| Crystal | Space group | Method | Remark | Energy of mixing from In4PAsSb2 and Al4PAsSb2 in the I-42m structure [meV/atom] |
|---|---|---|---|---|
| orthorhombic ordered Al0.5In0.5P0.25As0.25Sb0.5 | Fmm2 | PBEsol+D3(BJ) | doubtful: it includes the strain energy of another functional's geometry | 6.977 |